DFT results

Formula; Case; Theory; Remark; Arrhenius Ea of the reaction from the adsorbed state at 250 °C [eV]; Decadic logarithm of the rate coefficient in s⁻¹ for reaction out of the adsorbed state at 250 °C
hydroxylated monoclinic ZrO2(-111), with 4.5 bridging OH per nm²; reaction Mo(C6H6)2 → Mo(C6H6)* + C6H6, 1.33 nm² cell, gas at 10 Pa; transition-state theory on HSE06-D3(BJ)//r2SCAN+rVV10; "r2SCAN+rVV10 missed its lab check on sticking probabilities; a lower path may exist; from a constrained structure, not a true saddle; with estimated vibrations"; 2.24; -9.4